Simulation summary

Crystal & Symmetry & Method & Birefringence at 589 nm, if that lies below the direct gap & Refractive index at 589 nm, if that lies below the direct gap \\
\hline
potassium tetrachromate (K$_{2}$Cr$_{4}$O$_{13}$) & Pc & r2SCAN+U with independent particles and r2SCAN+U's gap, at 589 nm & 0.103 & 2.33 \\
Cu$_{2}$MgSiSeS$_{3}$ & Pmn2$_{1}$ & r2SCAN+rVV10 with independent particles and HSE06's gap, at 589 nm & 0.111 & 2.58 \\
La$_{2}$Zr$_{2}$O$_{5}$Se$_{2}$ & I4/mmm & r2SCAN with independent particles and HSE06's gap, at 589 nm & 0.032 & 2.39 \\
CsFeO$_{2}$ & Fd$\bar{3}$m & r2SCAN+U with independent particles and r2SCAN+U's gap, at 589 nm & 0.000 & 2.05 \\
BaCu$_{2}$O$_{2}$ & I4$_{1}$/amd & r2SCAN+rVV10 with independent particles and HSE06's gap, at 589 nm & 0.050 & 2.39 \\
Y$_{2}$Hf$_{2}$O$_{5}$S$_{2}$ & I4/mmm & r2SCAN with independent particles and HSE06's gap, at 589 nm & 0.006 & 2.24 \\
Mg$_{2}$SnGeP$_{4}$ & I$\bar{4}$ & r2SCAN with independent particles and HSE06's gap, at 589 nm & 0.088 & 3.21 \\
wurtzite magnesium selenide & - & r2SCAN with independent particles and HSE06's gap, at 589 nm & 0.021 & 2.16 \\
Zn3In2O6 & P1 & r2SCAN with independent particles and HSE06's gap, at 589 nm & 0.036 & 2.06 \\
ordered Mg$_{0.75}$Zn$_{0.25}$S & P$\bar{4}$3m & r2SCAN with independent particles and HSE06's gap, at 589 nm & 0.000 & 2.10 \\
LiSi$_{2}$N$_{3}$ & Cmc2$_{1}$ & r2SCAN with independent particles and G0W0's gap, at 589 nm & 0.025 & 1.93 \\
TlAc$_{3}$O$_{6}$ & Cmc2$_{1}$ & r2SCAN with independent particles and HSE06's gap, at 589 nm & 0.137 & 2.12 \\